DFT results

## reaction NbH4(g) → NbH3(g) + H(g)
ωB97M-V//ωB97X-D3(BJ) results
remark: not checked against measurements; a structure keeps a stray imaginary mode
bond dissociation energy at 0 K: 2.73 eV

## gas-phase dissociation RhCp(C2H4)(CO) → Rh(C2H4)(CO) + Cp
B2GP-PLYP-D3(BJ)//ωB97X-D3(BJ) results
remark: not checked against measurements
bond dissociation energy at 0 K: 3.97 eV